Ca2VO4Cl (space group Pbcm), Li on Ca's site, site 4d at 0.36 0.53 0.25 by r²SCAN with HSE06 band edges (remark: further charges may be stable) => full width at half maximum of the emission band at room temperature for electron capture at charge 0 0.70 eV
gallium(III) telluride (Ga2Te3) (space group Cc, monoclinic), I dopant on a Te site (ITe), site 4a at 0.13 0.42 0.36 by r²SCAN+rVV10 with HSE06 band edges => free-to-bound emission linewidth at room temperature (hole capture in charge state 0) 0.34 eV
MoMg3N4 (space group Pmn2_1, orthorhombic), Mo monovacancy (VMo) by r²SCAN with HSE06 band edges (remark: further charges may be stable) => full width at half maximum of the emission band at room temperature for electron capture at charge +2 0.51 eV
FeSi4As4 (space group P1, triclinic), Sn dopant on an As site (SnAs), site 1a at 0.33 0.23 0.77 by r²SCAN with HSE06 band edges => free-to-bound emission linewidth at room temperature (hole capture in charge state -1) 0.20 eV